Formula & Case & Functional & Remark & Result \\
\hline
gaseous HfF4(PMe3) & name: tetrafluoro(trimethylphosphine)hafnium & PBE0-D3(BJ)//ωB97X-D3(BJ) & not checked against measurements & VIE 9.73 eV; adiabatic ionization potential 8.35 eV \\
gaseous InH2Et & name: ethyldihydridoindium & PBE0-D3(BJ)//ωB97X-D3(BJ) & not checked against measurements & VIE 9.08 eV; adiabatic ionization potential 8.06 eV; vertical EA 0.19 eV; electron affinity E(optimized neutral) − E(optimized anion) 0.47 eV; E(neutral) − E(anion) at the anion's equilibrium geometry 1.10 eV \\
gaseous SiI(OMe)3 & name: iodotrimethoxysilane & PBE0-D3(BJ)//ωB97X-D3(BJ) & not checked against measurements & VIE 9.37 eV; adiabatic ionization potential 8.90 eV \\
gaseous BCl(OH)2 & name: chlorodihydroxyborane & ωB97M-V//ωB97X-D3(BJ) & not checked against measurements & VIE 12.07 eV; adiabatic ionization potential 11.38 eV \\
gaseous AsH2(NCO) & name: (isocyanato)arsine & CCSD(T)//ωB97X-D3(BJ) & not checked against measurements & VIE 10.12 eV; adiabatic ionization potential 9.63 eV; electron affinity E(optimized neutral) − E(optimized anion) 0.71 eV; E(neutral) − E(anion) at the anion's equilibrium geometry 2.60 eV \\
gaseous GaCp & name: (cyclopentadienyl)gallium & PBE0-D3(BJ)//ωB97X-D3(BJ) & not checked against measurements & VIE 8.79 eV; adiabatic ionization potential 8.12 eV \\
gaseous TaCl3(OiPr) & name: trichloro(isopropoxo)tantalum & PBE0-D3(BJ)//ωB97X-D3(BJ) & not checked against measurements & VIE 7.07 eV; adiabatic ionization potential 6.22 eV; vertical EA 0.78 eV; electron affinity E(optimized neutral) − E(optimized anion) 1.35 eV; E(neutral) − E(anion) at the anion's equilibrium geometry 2.20 eV \\
gaseous CaF & name: calcium monofluoride & B2GP-PLYP-D3(BJ)//ωB97X-D3(BJ) & not checked against measurements & VIE 5.92 eV; adiabatic ionization potential 5.88 eV; vertical EA 0.90 eV; electron affinity E(optimized neutral) − E(optimized anion) 0.94 eV; E(neutral) − E(anion) at the anion's equilibrium geometry 0.96 eV \\